{"formula": "Tl3Ca2OsO6", "sg": "C2/m", "xc": "r2SCAN meta-GGA", "nearest neighbours (Os–O) [Å]": 1.98, "nearest neighbours (Ca–O) [Å]": 2.34, "nearest neighbours (Tl–O) [Å]": 2.72}
{"formula": "Ti2NbFe", "sg": "P4/mmm", "xc": "r2SCAN meta-GGA", "log moment slope with log volume": 5.14, "hydrostatic bulk modulus [GPa]": 137}